Simulation summary

zinc blende InN, (110) slab, 7.1 Å thick film by r²SCAN (remark: doubtful: it includes the strain energy of another functional's geometry) -> surface energy 1.53 J/m²
Ti₈CN₃ in Cmmm, (100) slab, 10.4 Å thick film by PET-OMat-S (machine-learned potential) -> surface energy 2.13 J/m²
Mn-Ni-Ag compound Mn₂NiAg in P4/mmm, (110) slab, 6.1 Å thick film by GGA-PBE -> surface energy 1.33 J/m²
In₂GaSb₃ (indium gallium antimonide) in P3m1, (11-20) slab, 9.0 Å thick film by PET-OMat-S (machine-learned potential) -> surface energy 0.35 J/m²
MgAlB₄ (magnesium aluminum boride) in Immm, (100) slab, 7.6 Å thick film by DFT-LDA (remark: doubtful: it includes the strain energy of another functional's geometry) -> surface energy 2.86 J/m²
layered LiMoO₂ in R-3m, (11-20) slab, 6.9 Å thick film by revPBE (remark: doubtful: it includes the strain energy of another functional's geometry) -> surface energy 1.45 J/m²
C49 HfSi2 in Cmcm, (110) surface, 3.6 Å film by PET-OMAD-S (machine-learned potential) -> surface energy 2.07 J/m²
Ag3Pd in Pm-3m, (111) surface, 11.8 Å film by RPBE (remark: doubtful: it includes the strain energy of another functional's geometry) -> surface energy 0.75 J/m²
ZrTiSi₄ (zirconium titanium silicide) in Pmmn, (010) slab, 7.2 Å thick film by PBE+rVV10L (remark: doubtful: it includes the strain energy of another functional's geometry) -> surface energy 1.77 J/m²
Pb3HgSeTe3 in Amm2, (010) surface, 6.1 Å film by GGA-PBE -> surface energy 0.38 J/m²
Si₅CGe₄ in Imm2, (100) slab, 5.6 Å thick film by GGA-PBEsol -> surface energy 1.07 J/m²
L12 MgAg₃, (111) slab, 7.1 Å thick film by DFT-LDA (remark: doubtful: it includes the strain energy of another functional's geometry) -> surface energy 1.13 J/m²
LiAlS₂ (lithium aluminum sulfide) in R3m, (11-20) slab, 9.4 Å thick film by vdW-DF-cx (remark: doubtful: it includes the strain energy of another functional's geometry) -> surface energy 0.55 J/m²
rhombohedral CdSnO₃, (11-20) slab, 8.2 Å thick film by PET-OMAD-S+D3(BJ) (machine-learned potential) -> surface energy 1.47 J/m²
Pt-Cd-Pb compound PtCdPb in F-43m, (110) slab, 6.9 Å thick film by MACE-MPA-0 (machine-learned potential) -> surface energy 0.53 J/m²
In₂PSb in R3m, (11-20) slab, 4.4 Å thick film by GGA-PBE (remark: doubtful: it includes the strain energy of another functional's geometry) -> surface energy 0.29 J/m²
MoRu3 in P63/mmc, (0001) surface, 4.3 Å film by r²SCAN (remark: doubtful: it includes the strain energy of another functional's geometry) -> surface energy 2.50 J/m²
Cu, (001) slab, 7.1 Å thick film by DFT-LDA (remark: doubtful: it includes the strain energy of another functional's geometry) -> surface energy 2.02 J/m² [lab value: Cu (Fm-3m): mean surface energy 1.725 J/m² (crystal-vapour)]
TaWSi₄ (tantalum tungsten silicide) in C2/m, (100) slab, 8.0 Å thick film by r²SCAN (remark: doubtful: it includes the strain energy of another functional's geometry) -> surface energy 2.24 J/m²
PdSi (palladium silicide) in P2₁3, (001) slab, 7.3 Å thick film by optB88-vdW (remark: doubtful: it includes the strain energy of another functional's geometry) -> surface energy 0.73 J/m²
Lu in P63/mmc, (0001) surface, 16.1 Å film by GGA-PBEsol -> surface energy 1.29 J/m²
Pb₂SSe in P2/m, (110) slab, 3.7 Å thick film by PET-OMat-S (machine-learned potential) -> surface energy 0.39 J/m²
rock-salt BaSe in Fm-3m, (110) surface, 18.9 Å film by r²SCAN (remark: doubtful: it includes the strain energy of another functional's geometry) -> surface energy 0.68 J/m²
Co₄HfZrSi₄ (cobalt hafnium zirconium silicide) in C2/m, (010) slab, 7.5 Å thick film by GGA-PBE -> surface energy 2.57 J/m²